DFT results

Th₅Pb₃ (P6₃/mcm), Ga_Pb center, 1 in every 12 substituted / DFT-HSE06 / density of states within about 0.4 eV of the Fermi level 0.551 states/eV per atom
Ba2CaPd3Bi4 (P-4m2), neutral Pd vacancy (5-fold site), 30-atom cell, from the pure elements / OFR2 (remark: doubtful: it includes the strain energy of another functional's geometry) / formation energy 0.99 eV
TiMo₂Se₂Te₄ (P3m1), Sb_Te center (site 2 of 4), 1 in every 16 substituted / DFT-HSE06 (remark: doubtful: a hybrid seldom loses a moment, so this one has probably kept a false state from its start) / calculated gap between filled and empty levels 0.000 eV / net spin moment of the cell 0.000 μB / largest spin moment on one atom 0.002 μB
TiTaMnIr, (110)-oriented slab, ≈9 Å thick, Ir → Pt substitution at the outermost Ir sites / HISS / density of states within about 0.2 eV of the Fermi level 0.368 states/eV per atom
SrPd₄Si₄ (100) surface (I4/m), film 8.3 angstroms in thickness / mBEEF (remark: doubtful: it includes the strain energy of another functional's geometry) / surface energy 1.18 J/m²
SrPt₂In₂ (P2₁/m) / r2SCAN+SOC / density of states within about 0.2 eV of the Fermi level 0.463 states/eV per atom
Sc₂InN (001) surface (Cmcm), film 9.0 angstroms in thickness / HSE12 / density of states within about 0.2 eV of the Fermi level 0.304 states/eV per atom
SrCaSn (110) surface (F-43m), film 8.2 angstroms in thickness / DFT-r2SCAN / surface energy 0.64 J/m²
Sc₆ZnBi₂ (10-10) surface (P-62m), film 20.2 angstroms in thickness / BEEF-vdW / work function 3.56 eV
Bi4Si3O12 (I-43d), Cr substituting for Si, 1 in 6 / DFT-PBEsol (remark: doubtful: two programs disagree under PBEsol) / substitution energy 3.62 eV
Mg₂Y₃In (110) surface (P4/mmm), film 5.3 angstroms in thickness / DFT-r2SCAN / mean distance to the nearest neighbour 3.165 Å / distance between the film's outermost nuclei 3.320 Å / shortest distance between two atoms 3.149 Å
SrTlO₂Br (010) surface (P2₁/m), film 4.4 angstroms in thickness / DFT-HSE06 / mean distance to the nearest neighbour 2.267 Å / distance between the film's outermost nuclei 3.097 Å / shortest distance between two atoms 1.965 Å